θ-aluminium oxide, F_O-Mg_Al pair, -1 charge state, total spin 1/2, 3-coordinate O site (average O–Al distance 1.83 Å) and 6-coordinate Al site (average Al–O distance 1.93 Å), approximate point group C1 / DD-PBE0 on HSE06 geometries (remark: this charge is never the stable one) / summed spin population Σρ(Al) 0.55 electrons / summed spin population Σρ(F) 0.09 electrons / summed spin population Σρ(Mg) 0.02 electrons / summed spin population Σρ(O) 0.34 electrons